formula, symmetry, method, remark, "orientationally averaged electronic relative permittivity εr,∞", polarization-averaged long-wavelength refractive index
Li2LaBiSeS3, "Pm, No. 6", r2SCAN, -, 6.797, 2.607
ordered Hf0.75Zr0.25O2, "P1, No. 1", r2SCAN, -, 4.787, 2.188
Sn3GeC4, Amm2, SOGGA11, -, 9.175, 3.029
Al2PTaO8, Cmmm, LDA, doubtful, 4.382, 2.093